Computed values

Task: estimate the TASK result for a Si vacancy with added 2 H near the interface of nitrided SiO2 on 4H-SiC(11-20) (2.2 Å into the 4H-SiC from interface 1) (remark: one site in one model; a broken-symmetry spin state; the same calculation in HSE06 missed its lab check).
Answer: (0/-1) charge transition level above the VBM of 4H-SiC 1.15 eV

Task: estimate the TASK result for interstitially incorporated C close to where the Al2O3 film meets the 4H-SiC(0001) substrate (4.0 Å into the amorphous Al2O3 from interface 2, the C face, (000-1), of 4H-SiC against Al2O3, bonded to 1 Al + 2 O at charge +2, bonded to 5 Al at charge -4) (remark: one site in one model; includes a wider rearrangement of the stack; not converged with the cell's size; the same calculation in HSE06 missed its lab check).
Answer: (+2/0) charge transition level above the VBM of 4H-SiC 0.12 eV